1. ordered In0.75Ga0.25Se [P3m1], neutral Ga vacancy, 32-atom supercell, elemental reference states: PBE+D3(BJ) defect formation energy 2.2 eV
2. hexagonal gallium mononitride, neutral Ga vacancy, 36-atom simulation cell, N-rich chemical potentials: DFT (LDA) (remark: doubtful: it includes the strain energy of another functional's geometry) defect formation energy 6.9 eV
3. TaNb2CN2 [Immm], neutral Ta-on-Nb antisite, 30-atom cell, from the pure elements: DFT-r2SCAN (remark: doubtful: the cells may differ in a second way, such as a distortion that only some of them made, so their differences needn't come from the stated change) defect formation energy 0.0 eV
4. TiNbN2 [I41/amd], neutral Nb on the Ti site, 32-atom supercell, elemental reference states: WC (remark: doubtful: it includes the strain energy of another functional's geometry) defect formation energy 1.6 eV
5. Cd6S3Se2Te [Cm], neutral native Te interstitial, 36-atom supercell, elemental reference states: DFT-PBEsol defect formation energy 1.9 eV
6. Mg3FCl5 [P3m1], neutral native Cl interstitial, 36-atom supercell, elemental reference states: DFT (LDA) (remark: doubtful: it includes the strain energy of another functional's geometry) defect formation energy 0.7 eV
7. K5SnAs3 [P21/c], neutral native Sn interstitial, 36-atom supercell, elemental reference states: DFT-PBEsol defect formation energy 1.3 eV
8. WNbS3Te [P3m1], neutral W vacancy, 24-atom cell, from the pure elements: r2SCAN+rVV10 defect formation energy 5.8 eV
9. Ag2AlGaTe4 [I-4], neutral native Al interstitial, 32-atom supercell, elemental reference states: DFT-PBE (remark: doubtful) defect formation energy 1.0 eV
10. CuAlTe2 (copper aluminium ditelluride) [P-3m1], neutral Cu on the Te site, 36-atom supercell, elemental reference states: DFT-PBEsol defect formation energy 0.7 eV
11. Al7P3As2Sb2 [R3m], neutral Sb vacancy (site 1 of 2), 56-atom supercell, elemental reference states: SCAN (remark: doubtful: it includes the strain energy of another functional's geometry) defect formation energy 3.0 eV
12. Al2SbBi [P-4m2], neutral Bi vacancy, 32-atom supercell, elemental reference states: RPBE (remark: doubtful: it includes the strain energy of another functional's geometry) defect formation energy 1.1 eV
13. W2Mo2S3Se5 [Pm], neutral Se vacancy (site 2 of 5), 24-atom supercell, elemental reference states: PET-OMAD-S+D3(BJ) (machine-learned potential) defect formation energy 3.1 eV
14. ordered GaSb0.5As0.5 [Pmm2], neutral Sb vacancy (site 2 of 2), 24-atom supercell, elemental reference states: DFT-PBE (remark: doubtful) defect formation energy 2.4 eV
15. cuprostibite (dicopper antimonide), neutral Cu vacancy (9-fold site), 24-atom simulation cell, Sb-rich chemical potentials: PET-OMAD-S (machine-learned potential) defect formation energy 0.2 eV
16. TiSnS4 [P3m1], neutral S interstitial, 24-atom cell, from the pure elements: MACE-MPA-0+D3(BJ) (machine-learned potential) defect formation energy 0.6 eV